Formula; Symmetry; Case; Theory; Remark; Result
alpha-quartz SiO2; -; fluorine at the oxygen position adjacent to a silicon monovacancy, charge -1, atom: Si with 5 O at 1.67 to 1.83 Å and 1 Si at 2.50 Å, 1.8 Å from the defect; r2SCAN; -; "Bader charge of Si (ground state) 3.22 e; change in the Bader charge of Si (from the perfect crystal) -0.01 e"
β-Si3N4; P63/m; vacancy of N next to a vacancy of Si, charge -1, on the N site with 3 Si at 1.73 Å and the N site with 3 Si at 1.73 to 1.74 Å; r2SCAN; the vacancy's electrons may be shared out unevenly; "Bader charge of Si (one atom 3.4 Å from the defect's centre, the higher in value of 2 sorts there) 3.08 e; Bader charge of N (one atom 3.4 Å from the defect's centre) -2.31 e; Bader charge of N (one atom 3.6 Å from the defect's centre) -2.31 e; Bader charge of Si (one atom 3.7 Å from the defect's centre) 3.07 e; Bader charge of N (one atom 3.9 Å from the defect's centre) -2.30 e; Bader charge of N (mean over 2 atoms 4.0 Å from the defect's centre) -2.30 e"
Si(100)-(2×1), with one H on each dimer atom; -; "surface Si atom (bonded to 3 Si, and to Hf of the adsorbate; 0.2 Å above the adsorbate-free surface's top heavy atom) beside the adsorbed product of the step Si-H* + HfCp(NMe2)3 → Si-Hf(C5H5)(NMe2)2* + HNMe2, coverage 0.85 per nm²"; r²SCAN on r²SCAN+rVV10 geometries; the product may have lower forms; "Bader charge of Si (ground state) -0.20 e; Bader charge of Si (with the core hole, counting its charge) -1.34 e"